DFT results

| Compound | Symmetry | Case | Theory | Remark | Result |
|---|---|---|---|---|---|
| Sn2SeSTe2 | Pm | - | DFT (LDA) | doubtful: it includes the strain energy of another functional's geometry | energy of mixing from SnSTe and SnSeTe in the P21/m structure 1.881 meV/atom |
| zirconium disulphide | P6_3mc | point defect Se_S (site 1 of 2), site fraction 1/16 | rVV10 | - | substitution energy 0.6 eV |
| LaAuAs | P3m1 | neutral As-on-Au antisite, 27-atom cell, from the pure elements | hybrid DFT (HSE06) | doubtful: it includes the strain energy of another functional's geometry | formation energy 0.0 eV |
| Ni4TiMg | F-43m | point defect Co_Ni, site fraction 1/16 | optB88-vdW | - | density of states within about 0.4 eV of the Fermi level 0.857 states/eV per atom |